Calculated properties

| compound | case | method | remark | energy of molecular adsorption, with negative values meaning bound [eV] |
|---|---|---|---|---|
| pristine W(110) | tetrakis(dimethylamido)hafnium adsorbed on a full inhibitor layer of butylsilane (bound by SiH3(nBu) → SiC4H11* + ½ H2; 4.7 per nm²), cell footprint 1.48 nm² | rev-vdW-DF2//r2SCAN+rVV10 | not checked against measurements | -0.54 |
| pristine Ru(0001) | bis(cyclopentadienyl)dimethylhafnium adsorbed on a full inhibitor layer of 3-hexyne (bound by hexyne → C6H9* + ½ H2; 3.2 per nm²), less one molecule per cell,, cell footprint 1.57 nm² | optB88-vdW//r2SCAN+rVV10 | not checked against measurements | -0.73 |
| non-crystalline Ta2O5 with 4.7 surface OH groups per square nanometer | MoCl5 adsorbed on a full inhibitor layer of butanethiol (bound by BuSH + OH* → C4H9S* + H2O; 3.1 per nm²), less one molecule per cell,, cell footprint 1.27 nm² | HSE06-D3(BJ)//r2SCAN+rVV10 | not checked against measurements; one patch of a glass that a learned potential made; the slab has a lower form | -1.61 |
| bare Mo(110) | H2 adsorbed on a full inhibitor layer of HCOOH (bound by HCOOH → CHO2* + ½ H2; 7.2 per nm²), 1.54 nm² cell | rev-vdW-DF2//r2SCAN+rVV10 | r2SCAN+rVV10 missed its lab check on layers' densities and losses | -0.11 |
| amorphous HfO2 with 6.7 OH per nm² | tetraisopropoxohafnium adsorbed on a full inhibitor layer of aniline (bound by aniline + OH* → C6H6N* + H2O; 4.2 per nm²), less one molecule per cell,, 1.19 nm² cell | rev-vdW-DF2//r2SCAN+rVV10 | not checked against measurements; crowded by its periodic images; one patch of a glass that a learned potential made | -0.93 |
| bare (100) face of TiN | (ethylcyclopentadienyl)(pyrrolyl)ruthenium adsorbed on a full inhibitor layer of bis(dimethylamino)dimethylsilane (bound by SiMe2(NMe2)2 → SiC4H12N* + C2H6N*; 1.1 per nm²), cell footprint 1.78 nm² | optB88-vdW//r2SCAN+rVV10 | not checked against measurements; its electronic state is in doubt | -0.80 |
| Si(100)-(2×1), with one H on each dimer atom, carrying the product of Si-H* + Ru(tmm)(CO)3 → Si-Ru(CO)3(tmm·H)* | H2 adsorbed, cell footprint 1.18 nm² | r2SCAN+rVV10 | not checked against measurements; the precursor's own reaction is doubtful | -0.04 |
| pristine Cu(111) | HfCl4 adsorbed on a full inhibitor layer of butyltrihydroxysilane (bound by Si(nBu)(OH)3 → SiC4H11O3* + ½ H2; 5.4 per nm²), cell footprint 1.48 nm² | rev-vdW-DF2//r2SCAN+rVV10 | not checked against measurements; the reference layer relaxed to a lower form | -0.22 |
| amorphous SiO2 with 4.1 OH per nm² | bis(ethylcyclopentadienyl)ruthenium adsorbed on a full inhibitor layer of phenylphosphonic acid (bound by PhPO3H2 + OH* → PC6H6O3* + H2O; 3.4 per nm²), less one molecule per cell,, 1.45 nm² cell | rev-vdW-DF2//r2SCAN+rVV10 | not checked against measurements; one patch of a glass that a learned potential made; the slab has a lower form | -0.76 |
| (3 OH + 1 H2O) per 4 top Ga atoms on GaN(0001) | MoF6 adsorbed, cell footprint 1.05 nm² | r2SCAN+rVV10 | not checked against measurements; includes a surface proton's move; the polar slab has an unscreened field; the slab has a lower form | -1.72 |
| amorphous WO3, OH coverage 4.1 nm⁻² (native WOx model) | H2O adsorbed on a full inhibitor layer of 3-hexyne (bound by hexyne + H* → C6H11*; 2.7 per nm²), cell footprint 1.46 nm² | optB88-vdW//r2SCAN+rVV10 | r2SCAN+rVV10 missed its lab check on layers' densities and losses; one patch of a glass that a learned potential made | -0.46 |
| wurtzite CoO(0001) with 5.7 bridging OH per nm² (a model of cobalt's native oxide), carrying the product of O-H* + Mo(NtBu)2(NMe2)2 → O-Mo(NtBu)2(NMe2)* + HNMe2 | H2 adsorbed, cell footprint 1.40 nm² | rev-vdW-DF2//r2SCAN+rVV10 | not checked against measurements; the reference surface relaxed to a lower form; this method nearly closes the oxide's gap | -0.06 |
| pristine Ta(110) | tricarbonyl(trimethylenemethane)ruthenium adsorbed, cell footprint 1.23 nm² | optB88-vdW//r2SCAN+rVV10 | not checked against measurements; the adsorbed molecule has a nearly broken bond | -6.72 |
| hydroxylated monoclinic ZrO2(-111) facet bearing 4.5 bridging OH groups per square nanometer | tetrakis(dimethylamido)zirconium adsorbed on a full inhibitor layer of butanethiol (bound by BuSH + OH* → C4H9S* + H2O; 3.0 per nm²), cell footprint 1.33 nm² | optB88-vdW//r2SCAN+rVV10 | not checked against measurements | -1.16 |
| bare amorphous Al2O3 substrate | tetrakis(tert-butoxo)hafnium adsorbed, cell footprint 1.11 nm² | rev-vdW-DF2//r2SCAN+rVV10 | this method missed its lab check on desorption; crowded by its periodic images; one patch of a glass that a learned potential made | -3.36 |
| amorphous Si3N4 with 4.3×10¹⁴ cm⁻² NH2 and 4.3×10¹⁴ cm⁻² NH | Mo(CO)6 adsorbed on a full inhibitor layer of octylphosphonic acid (bound by OctPO3H2 + NH2* → PC8H18O3* + NH3; 4.3 per nm²), less one molecule per cell,, cell footprint 1.16 nm² | optB88-vdW//r2SCAN+rVV10 | not checked against measurements; one patch of a glass that a learned potential made; the reference layer relaxed to a lower form; the slab has a lower form | -0.66 |